{"formula": "In1 O4 Ta1", "case": "(001)-oriented film, ca. 8 Å thick", "xc": "HSE06@PBE", "calculated band gap Eg [eV]": 4.31}
{"formula": "S3 Se3 Sn2 Ti1", "case": "two-dimensional structure", "xc": "PBEsol", "calculated band gap Eg [eV]": 0.00}
{"formula": "Se2 W1", "case": "two-dimensional structure", "xc": "GFN1-xTB (tight binding)", "calculated band gap Eg [eV]": 2.04}
{"formula": "As1 In3 P2", "sg": "Imm2, No. 44", "case": "(100)-oriented surface, 6.3 Å thin film", "xc": "HSE06@PBE", "calculated band gap Eg [eV]": 1.06}